{"formula": "tetragonal Ag2Al (001)", "sg": "No. 129", "case": "12.0 Å thick film", "xc": "r2SCAN meta-GGA", "WF [eV]": 4.59}
{"formula": "tetragonal Y5Au4Al (110)", "sg": "No. 123", "case": "10.1 Å thick film", "xc": "HSE06 hybrid DFT", "WF [eV]": 3.39}
{"formula": "monoclinic PdAu2Zn6 (100)", "sg": "No. 12", "case": "8.3 Å thick film", "xc": "HSE06 hybrid DFT", "remark": "doubtful", "WF [eV]": 4.10}
{"formula": "PtNiGa", "sg": "C2/m", "case": "(100) surface, 12.0 Å film", "xc": "DFT (PBEsol)", "WF [eV]": 4.88}
{"formula": "rhombohedral Au2In2SnBi (11-20)", "sg": "No. 160", "case": "9.3 Å thick film", "xc": "r2SCAN meta-GGA", "WF [eV]": 4.26}
{"formula": "cubic Sc6Ga2N (111)", "sg": "No. 225", "case": "15.0 Å thick film", "xc": "HSE06 hybrid DFT", "WF [eV]": 3.86}
{"formula": "Nb2C", "case": "(010) film, about 8 Å thick", "xc": "HISS", "remark": "doubtful: this k-mesh is coarse for a metal", "WF [eV]": 3.18}
{"formula": "Pt2Al3", "sg": "P-3m1", "case": "(11-20) surface, 6.3 Å film", "xc": "rMS-RPBEl", "remark": "doubtful", "WF [eV]": 4.62}